When HfTiSe2Te2 [P3m1] (-0.5% biaxial strain in the (0001) plane) is calculated with PBE+D3(BJ) (remark: doubtful), the density of states within about 0.2 eV of the Fermi level is 0.348 states/eV per atom.
When GaS (gallium monosulfide) [No. 187] is calculated with PBE+D3(BJ), the density is 3.951 g/cm³, the mean distance to the nearest neighbour is 2.341 Å, the lattice constant a is 3.589 Å, the lattice constant c is 15.34 Å and the mean distance from the S site to its 3 nearest neighbours is 2.341 Å. As measured, GaS (P63/mmc) has a density of 3.86 g/cm³ (298 K).
We ran PBE+D3(BJ) on AlGaPSb [No. 8] and found that its calculated band gap is 0.5 eV.
When simple cubic elemental tin is calculated with WC, the density of states within about 0.2 eV of the Fermi level is 0.588 states/eV per atom and the mean Fermi velocity is 13.32 10⁵ m/s.
We ran GW (G0W0@PBE) on YAuO2 [P63/mmc] and found that its calculated smallest direct gap is 3.830 eV.
When Ge₃BiGaTe₆ [No. 160] (+2.4% biaxial strain in the (0001) plane) is calculated with rev-vdW-DF2, the energy relative to the unstrained cell is 5.847 meV/atom and the mean in-plane stress, positive in tension is 1.344 GPa.
When GeSnO₃ [No. 221] is calculated with HSE06@PBE, the calculated band gap is 3.3 eV.
When CdSnSb2 [I-42d] (+0.75% biaxial strain in the (001) plane) is calculated with PET-MAD-S 1.6 (machine-learned potential), the volume is 35 Å³/atom.
When Pd3Fe [Fm-3m] is calculated with MEAM (force field), the lowest optical phonon at the zone centre (negative if imaginary) is -106.0 cm⁻¹.
When SnZrNb2O8 [Pmm2] (on the lattice of SnZrTi2O8) is calculated with DFT-PBEsol, the mean distance to the nearest neighbour is 2.029 Å and the mean distance from the Nb site to its 4 nearest neighbours is 2.013 Å.
When Pd3Ni5 [Pm] (+2.4% biaxial strain in the (001) plane) is calculated with DFT-PBEsol, the volume is 13 Å³/atom.
We ran DFT-PBEsol on TlCsF₂ [No. 123] and found that its calculated smallest direct gap is 3.250 eV.
When MnPS3 [C2/m] is calculated with PBE0, the magnetic moment is 0.0 μB/atom.
When SnCr₃O₈ [No. 12] (at 9 GPa) is calculated with DFT-PBEsol, the density of states within about 0.4 eV of the Fermi level is 0.299 states/eV per atom, the spin polarisation near the Fermi level is 97.73 % and the largest spin moment on one atom is 2.018 μB.
When Mg₂GeO₄ (magnesium orthogermanate) [No. 164] (+1.6% uniaxial strain along [11-20]) is calculated with HSE06@PBE, the calculated band gap is 5.4 eV. Experimentally, Mg2GeO4 (spinel, Fd-3m) has an optical gap of 5.1 eV (film, spectroscopic ellipsometry).
When AlRuLa₂O₆ [No. 123] (at 2.5 GPa) is calculated with DFT-PBEsol, the lattice constant a is 3.838 Å, the lattice constant c is 7.662 Å, the density is 7.382 g/cm³, the mean distance to the nearest neighbour is 2.049 Å, the shortest distance from La to its first shell of neighbours is 2.695 Å and the longest distance from La to its first shell of neighbours is 2.728 Å.